titanium vanadium tungsten silicide (TiVWSi₆) (space group Fmm2, no. 42) by GGA-PBEsol → min. optical phonon freq. at Γ (imag. as negative) 132.3 cm⁻¹, EPC constant λ 0.278, electron mean free path (EMFP) at 300 K 9.195 nm
magnesium indium niobium oxide (Mg₄InNbO₈) (space group F4̄3m, no. 216) by r²SCAN → min. optical phonon freq. at Γ (imag. as negative) 132.5 cm⁻¹, mean phonon thermal conductivity κph at a temperature of 300 K 11.12 W/m-K, isotropic average of the lattice thermal conductivity tensor at 300 K in the absence of isotopic disorder 11.15 W/m-K